DFT results

| crystal | symmetry | theory | bulk elastic modulus [GPa] |
|---|---|---|---|
| CsCuMoTe4 | I-4 | r²SCAN+rVV10 | 20 |
| hexagonal Ge$_9$N$_{10}$ | P6$_3$/m | r²SCAN | 95 |